{"compound": "BaNaF3", "space_group": "Pm-3m", "method": "r2SCAN meta-GGA", "formation energy [eV/atom]": -3.6}
{"compound": "CrNa2O2F", "space_group": "P-3m1", "method": "PBE+U", "formation energy [eV/atom]": -2.5}
{"compound": "TiSrBaO4", "space_group": "I4mm", "method": "MACE-MPA-0 (machine-learned potential)", "formation energy [eV/atom]": -3.1, "expt.": "TiSrBaO4 (phase not stated): formation enthalpy -2276.1 kJ/mol"}
{"compound": "In2AsSb", "space_group": "P-4m2", "method": "DFT-LDA", "formation energy [eV/atom]": -0.1}
{"compound": "AlGa2As3", "space_group": "P3m1", "system": "33% unlike-species pairs, P3m1 ordering", "method": "PET-MAD-S 1.6 (machine-learned potential)", "formation energy [eV/atom]": -0.5}
{"compound": "AlSc3Y4N8", "space_group": "P2/m", "method": "DFT (PBEsol)", "formation energy [eV/atom]": -1.8}
{"compound": "Na4BaCS", "space_group": "P-6m2", "method": "SevenNet-l3i5 (machine-learned potential)", "formation energy [eV/atom]": 0.1}
{"compound": "MgCu2-type SrAl2", "space_group": "Fd-3m", "method": "r2SCAN meta-GGA", "formation energy [eV/atom]": -0.3}
{"compound": "HfMo2N3", "space_group": "C2/m", "system": "C2/m order with 33% unlike pairs", "method": "PET-MAD-S 1.6 (machine-learned potential)", "formation energy [eV/atom]": -0.9}
{"compound": "Co11TiHo", "space_group": "Imm2", "method": "DFT (PBE)", "formation energy [eV/atom]": -0.1}
{"compound": "Na2MnV3O8", "space_group": "R3", "method": "LAK", "remark": "not the ground state; doubtful: it includes the strain energy of another functional's geometry", "formation energy [eV/atom]": -2.5}
{"compound": "Hf4ZrN5", "space_group": "Immm", "method": "DFT (PBE)", "formation energy [eV/atom]": -1.7}
{"compound": "CuGe2SnTe5", "space_group": "P3m1", "method": "DFT-LDA", "remark": "doubtful: it includes the strain energy of another functional's geometry", "formation energy [eV/atom]": 0.0}
{"compound": "MoZrSe3Te", "space_group": "P3m1", "method": "rev-vdW-DF2", "formation energy [eV/atom]": -0.7}
{"compound": "CuAl2-type NiTa2", "method": "WC", "remark": "doubtful: it includes the strain energy of another functional's geometry", "formation energy [eV/atom]": -0.2}
{"compound": "ZrW3S8", "space_group": "P-6m2", "method": "PBE+D3(BJ)", "formation energy [eV/atom]": -1.0}
{"compound": "HfNbCN", "space_group": "P4/mmm", "method": "DFT (PBE)", "formation energy [eV/atom]": -1.1}
{"compound": "NbZr2HfO8", "space_group": "Pmm2", "method": "MACE-MPA-0 (machine-learned potential)", "formation energy [eV/atom]": -3.3}
{"compound": "NiPtCo2Ge8", "space_group": "C2/m", "method": "DFT (PBEsol)", "formation energy [eV/atom]": -0.3}
{"compound": "ScKF4", "space_group": "I-4m2", "method": "PET-MAD-S 1.6+D3(BJ) (machine-learned potential)", "formation energy [eV/atom]": -3.8}
{"compound": "Ti2LaKO6", "space_group": "I-42m", "method": "MACE-MPA-0 (machine-learned potential)", "formation energy [eV/atom]": -3.2}
{"compound": "Zn3ScB", "space_group": "Pm-3m", "method": "r2SCAN meta-GGA", "formation energy [eV/atom]": 0.2}
{"compound": "TiScBi2O6", "space_group": "I4/m", "method": "r2SCAN meta-GGA", "remark": "doubtful: it includes the strain energy of another functional's geometry", "formation energy [eV/atom]": -2.3}
{"compound": "CdMn2O4", "space_group": "I41/a", "method": "LAK", "remark": "not the ground state; doubtful: it includes the strain energy of another functional's geometry", "formation energy [eV/atom]": -2.0}
{"compound": "K2TlV3F12", "space_group": "R-3m", "method": "PBE+U", "formation energy [eV/atom]": -3.1}
{"compound": "GeBi2Sb2Te7", "space_group": "P3m1", "method": "r²SCAN+rVV10+SOC", "formation energy [eV/atom]": -0.1}
{"compound": "Bi4Sb2Te5Se", "space_group": "P3m1", "method": "PBEsol+D3(BJ)", "remark": "doubtful: it includes the strain energy of another functional's geometry", "formation energy [eV/atom]": -0.2}
{"compound": "Ga3Ge", "space_group": "C2/m", "method": "DFT-LDA", "formation energy [eV/atom]": 0.1}
{"compound": "Cd3Al2SiO8", "space_group": "Cm", "method": "DFT (PBE)", "formation energy [eV/atom]": -1.9}
{"compound": "PtBaAs", "space_group": "P213", "method": "PET-OMAD-S (machine-learned potential)", "formation energy [eV/atom]": -1.0}
{"compound": "baddeleyite-type TaNO", "method": "DFT (PBE)", "formation energy [eV/atom]": -1.9}
{"compound": "MgGeAs2", "space_group": "Pna21", "method": "DFT (PBEsol)", "formation energy [eV/atom]": -0.2}